DFT results

compound & space group & theory & calculated bandgap energy [eV] \\
\hline
hexagonal hafnium tin boride Hf2SnB & No. 194 & r²SCAN & 0.00 \\